Simulation summary

| Compound | Symmetry | Theory | Remark | net spin moment [μ_B/atom] |
|---|---|---|---|---|
| monoclinic Mn4Co2GaGe | C2 | r2SCAN meta-GGA | the magnetic order is undecided | 2.11 |